Calculated properties

With DD-PBE0 on HSE06 geometries, we obtain for a beryllium-on-boron substitution neighboring a carbon-on-nitrogen substitution in BN (boron nitride) (F-43m, #216) (charge -1, spin 1/2, about C3v symmetry, nucleus: B with 4 N at 1.56 to 1.57 Å, 2.85 Å from the atom with the most spin, mean of 3 alike) a ¹¹B isotropic HFCC of -1.62 MHz, a dipolar hyperfine coupling T of ¹¹B (A∥ = a_iso + 2T) of 0.82 MHz, a ¹¹B quadrupolar coupling constant CQ of -0.11 MHz and a Voronoi spin population of the atom of -0.001 electrons. Calculations on a boron-on-aluminum substitution neighboring a carbon-on-nitrogen substitution in 2H-aluminum nitride (charge 0, spin 1/2, about C1 symmetry, nucleus: B with 1 C at 1.65 Å and 3 N at 1.66 to 1.69 Å, part of the defect, 1.65 Å from the atom with the most spin) with r2SCAN on HSE06 geometries (remark: in a test radical the isotropic part was over 25% off the all-electron value) yield a ¹¹B isotropic HFCC of -23.1 MHz and a dipolar hyperfine coupling T of ¹¹B (A∥ = a_iso + 2T) of 1.22 MHz.